DFT results

Calculations on Ni$_{\mathrm{Ge}}$ in rutile GeO$_{2}$ in P4$_{2}$/mnm (charge -1, spin 1/2, about D2h symmetry, nucleus: Ge with 6 O at 1.85 to 1.92 Å, 2.84 Å from the atom with the most spin, mean of 2 alike) with DD-PBE0 on HSE06 geometries yield a quadrupole coupling eQVzz/h of ⁷³Ge of -21.5 MHz and a net spin on the atom (in its Voronoi cell) of 0.000 electrons.